Calculated properties

* the gas-phase reaction SnH3(NEt2) → SnH2 + HNEt2: r²SCAN-D4//PBE0-D3(BJ) (remark: not checked against measurements) heat of reaction at 298 K (ΔH, negative if exothermic) 69.1 kJ/mol
* the gas-phase reaction HfCpCl3 + Si(OH)(NH2)3 → Hf(OSi(NH2)3)Cl3 + CpH, second reactant: a molecular model of a silanol on nitride; surface modeled: silicon nitride: PBE0-D3(BJ)//ωB97X-D3(BJ) (remark: not checked against measurements; the new group bends back onto the metal, which a surface may not allow) heat of reaction ΔH at 298 K -23.7 kJ/mol
* the gas-phase reaction Si(CH3)3(N(C(CH3)(NCH(CH3)2))(CH(CH3)2)) → Si(CH3)3(N(C(CH3)(NH))(CH(CH3)2)) + CH3CHCH2: r²SCAN-D4//PBE0-D3(BJ) (remark: not checked against measurements; a species has a lower, rearranged form) ΔH_rxn at 298 K 76.7 kJ/mol
* gas-phase reaction CH3NHCH2CH2N(CH3)CH3 → CH3NHCH2CH2NCH3 + CH3: rev-vdW-DF2//PBE0-D3(BJ) (remark: not checked against measurements) ΔH_rxn at 298 K 308.2 kJ/mol
* the gas-phase reaction Te(OMe)2 + H2O → Te(OH)(OMe) + MeOH: ωB97M(2)//PBE0-D3(BJ) (remark: not checked against measurements) heat of reaction at 298 K (ΔH, negative if exothermic) 10.3 kJ/mol
* gas-phase reaction MoOBr3 → MoBr3 + O: rev-vdW-DF2//PBE0-D3(BJ) (remark: not checked against measurements) ΔH_rxn at 298 K 674.1 kJ/mol
* gas-phase reaction BCl2(StBu) → BCl2(SH) + Me2C=CH2: ωB97M-V//PBE0-D3(BJ) (remark: not checked against measurements) heat of reaction at 298 K (ΔH, negative if exothermic) 75.9 kJ/mol, Gibbs energy change on reaction at 298 K and 1 bar 21 kJ/mol, Gibbs energy change on reaction at 500 K and 1 bar -18 kJ/mol, Gibbs energy change on reaction at 700 K and 1 bar -57 kJ/mol
* gas-phase reaction Rh(C5Me5)(chd) + NH3 → Rh(NH2)(chd) + C5Me5H, chd: 1,3-cyclohexadiene: ωB97M(2)//PBE0-D3(BJ) (remark: not checked against measurements) heat of reaction at 298 K (ΔH, negative if exothermic) 234.0 kJ/mol
* gas-phase reaction PbH2 → Pb + H2: ωB97M-V//PBE0-D3(BJ) (remark: not checked against measurements; spin-orbit coupling is treated only roughly) heat of reaction at 298 K (ΔH, negative if exothermic) -40.9 kJ/mol, Gibbs energy change on reaction at 298 K and 1 bar -61 kJ/mol, Gibbs energy change on reaction at 500 K and 1 bar -76 kJ/mol, Gibbs energy change on reaction at 700 K and 1 bar -91 kJ/mol
* gas-phase reaction CH2CHOH → CH2CO + H2: r²SCAN+rVV10//PBE0-D3(BJ) (remark: not checked against measurements) ΔH_rxn at 298 K 66.4 kJ/mol
* the gas-phase oxidative addition Pt(CH3)2 + SiH2Cl2 → PtH(SiHCl2)(CH3)2: r²SCAN-D4//ωB97X-D3(BJ) (remark: the same calculation in ωB97M-V missed its lab check on transition metals' reaction enthalpies; a species has a lower, rearranged form; the bond is only partly broken in the product) heat of reaction ΔH at 298 K -116.7 kJ/mol
* gas-phase reaction Pb(OiPr)2 → Pb(OH)(OiPr) + propene: PBE0-D3(BJ) (remark: not checked against measurements) heat of reaction at 298 K (ΔH, negative if exothermic) 66.9 kJ/mol, reaction entropy change at 298 K, 1 bar 179 J/(mol K)
* the gas-phase insertion WOCl4 + SiF2 → WO(SiClF2)Cl3: ωB97M-V//ωB97X-D3(BJ) (remark: this method missed its lab check on transition metals' reaction enthalpies) heat of reaction ΔH at 298 K -156.1 kJ/mol, ΔG_rxn (100 °C, 1 bar) -94.1 kJ/mol, ΔG_rxn (200 °C, 1 bar) -76.8 kJ/mol, ΔG_rxn (300 °C, 1 bar) -59.7 kJ/mol, ΔG_rxn (400 °C, 1 bar) -42.6 kJ/mol
* gas-phase reaction SiH3(OEt) → SiH2 + EtOH: CCSD(T)//PBE0-D3(BJ) (remark: not checked against measurements) heat of reaction at 298 K (ΔH, negative if exothermic) 313.6 kJ/mol
* gas-phase reaction Hf(OMe)3(OEt) → HfH(OMe)3 + MeCHO: ωB97M-V//PBE0-D3(BJ) (remark: not checked against measurements) heat of reaction at 298 K (ΔH, negative if exothermic) 218.9 kJ/mol, Gibbs energy change on reaction at 298 K and 1 bar 172 kJ/mol, Gibbs energy change on reaction at 500 K and 1 bar 136 kJ/mol, Gibbs energy change on reaction at 700 K and 1 bar 100 kJ/mol
* the gas-phase reaction CH3CH(CH3)CH3 → CH3CHCH3 + CH3: ωB97M(2)//PBE0-D3(BJ) ΔH_rxn at 298 K 374.7 kJ/mol